Computed values

We ran PBEsol ΔSCF on r2SCAN+rVV10 geometries on a surface Ni atom (bonded to 4 Si, and to C of the adsorbate; 0.2 Å above the adsorbate-free surface's top heavy atom) beside intact adsorbed Cr(CO)6 on pristine (010) facet of Pnma NiSi (smallest lattice constant b) (areal coverage of 0.89 per square nanometer) (remark: its lab check passed, but had no case like this; the thin slab distorts; the surface is metastable, as it has a lower form; at best metastable, as a reacted form is lower) and found that its Ni 2p3/2 core-level shift with respect to the substrate line is -0.70 eV.